Calculated properties

| Compound | Method | Remark | Result |
|---|---|---|---|
| one Se atom on free-standing graphene with a single C vacancy whose 3 rim atoms are replaced by N | rev-vdW-DF2 on r2SCAN+rVV10 geometries | r2SCAN+rVV10 missed the one such barrier measured; bonds of the sheet break open; partly strain, at r2SCAN+rVV10's lattice constant | transition-state energy for permeation relative to the free atom 1.62 eV |
| one F atom on free-standing pristine monolayer 1H-WSe2 | HSE06-D3(BJ) on r2SCAN+rVV10 geometries | r2SCAN+rVV10 missed the one such barrier measured; partly strain, at r2SCAN+rVV10's lattice constant | transition-state energy for permeation relative to the free atom 1.90 eV; energy of the penetration transition state referenced to ½ F2 2.66 eV |